Li2RuBr6 (R-3); r2SCAN+rVV10; volumetric mass density: 4.482 g cm⁻³; mean nearest-neighbour distance: 2.533 Å; lattice constant a: 6.506 Å; unit-cell parameter c: 18.02 Å; mean Li-site bond distance (CN = 6): 2.669 Å
Sn2F3Br (Cmcm, #63); r2SCAN+rVV10; lattice constant a: 4.205 Å; cell parameter along the b axis: 13.62 Å; unit-cell parameter c: 8.642 Å; volumetric mass density: 5.022 g cm⁻³; mean nearest-neighbour distance: 2.348 Å
GaLaOSeS (P21/m, #11); r²SCAN (remark: doubtful); directionally averaged hole effective mass (harmonic mean): 0.615 m_0
AgCuCdSnSe4 (I-4); GGA-PBEsol; min. optical phonon freq. at Γ (imag. as negative): 34.03 cm^-1
Ga2In2As3Sb (Amm2, #38); HSE; Debye temperature from elastic wave velocities: 272.1 K
ZrMgSb (P4/nmm, #129); LDA; volume per atom: 22 Å³ per atom
Cu3Au4 (I4/mmm, #139); EAM (force field) (remark: doubtful: it relaxed to a cell whose proportions differ from the given one's by over 8%); G_Hill: 32.73 GPa; E_VRH: 91.32 GPa; elastic tensor component C11: 187.4 GPa; elastic tensor component C12: 113.4 GPa; elastic tensor component C13: 138.0 GPa; elastic tensor component C33: 151.9 GPa
GaBNP (P3m1, #156); r²SCAN; volume per atom: 12 Å³ per atom
TiVCN (R3m, #160); GGA-PBEsol (remark: without LO-TO splitting); maximum zone-center phonon frequency (no LO-TO splitting): 716 cm^-1
ZnLa2Mg (Fm-3m, #225); r²SCAN; density of states within about 0.2 eV of the Fermi energy: 0.969 states/eV per atom; average electron speed at the Fermi level: 3.517 10⁵ m/s; intraband plasma frequency ω_p (isotropic average): 3.667 eV; orientationally averaged ρλ figure of merit: 15.62 10⁻¹⁶ Ω m²
CuPdScY (F-43m, #216); MS1; density of states within about 0.2 eV of the Fermi energy: 0.680 states/eV per atom; average electron speed at the Fermi level: 5.384 10⁵ m/s
NiIr2W (P4/mmm, #123); r²SCAN; density of states within about 0.2 eV of the Fermi energy: 0.934 states/eV per atom; average electron speed at the Fermi level: 2.987 10⁵ m/s
GaNbTi2 (Fm-3m, #225); r²SCAN; density of states within about 0.2 eV of the Fermi energy: 0.766 states/eV per atom; average electron speed at the Fermi level: 4.065 10⁵ m/s; intraband plasma frequency ω_p (isotropic average): 4.651 eV; orientationally averaged ρλ figure of merit: 9.701 10⁻¹⁶ Ω m²
Ca4BiTe2Br (I4/mmm); evGW0@PBEsol; calculated E_gap: 2.3 eV
GaNi4Lu (F-43m, #216); PET-OMat-S (machine-learned potential); bulk modulus B: 144 GPa
InTi3 (Pmmn, #59); LDA (remark: doubtful: it includes the strain energy of another functional's geometry); ΔE_f: -0.2 eV/atom
In5As4P (Imm2, #44); HSEsol; volume per atom: 27 Å³ per atom
Al6PAs5 (P3m1, #156); GGA-PBEsol; bulk modulus B: 74 GPa
Bi2MgTe4 (R-3m, #166), +3.6% shear strain between [0001] and [1-100]; r2SCAN+D3(BJ); min. optical phonon freq. at Γ (imag. as negative): 26.16 cm^-1
TiNb5 (Cmmm); GGA-PBEsol; calculated E_gap: 0.0 eV
Ga2PdPtTi2 (P-6m2, #187), at 4 GPa; HSE; min. optical phonon freq. at Γ (imag. as negative): 75.75 cm^-1
IrKRb2Cl6 (I4/m, #87); r²SCAN (remark: doubtful: the cell is unstable against strain in DFT); elastic tensor component C11: 32.57 GPa; elastic tensor component C12: 20.87 GPa; elastic tensor component C13: 12.58 GPa; elastic tensor component C33: 46.49 GPa; elastic tensor component C44: -5.10 GPa
Zr2GeN (P63/mmc); PET-OMat-S (machine-learned potential) (remark: without LO-TO splitting); maximum zone-center phonon frequency (no LO-TO splitting): 485 cm^-1
Sn2PtPdS8 (P-1, #2); GGA-PBEsol (remark: doubtful: it includes the strain energy of another functional's geometry); E_mix (ref. PdSnS4 and PtSnS4, both C2/m): 0.181 meV atom⁻¹